Simulation summary

hexagonal Zn$_3$Pd$_2$Sc in P6/mmm, Au$_{Zn}$, 1 out of 18; r2SCAN; unit cell dimension a 5.082 Å; c-axis length 4.325 Å; ⟨d$_{NN}$⟩ (dopant site, 8-fold coordination) 2.653 Å; per-atom volume change ΔV/V$_0$ 0.909 %
Ni5SiSe2 in I4/mmm; HSEsol; DOS within ~0.2 eV of E$_F$ 0.378 states/eV per atom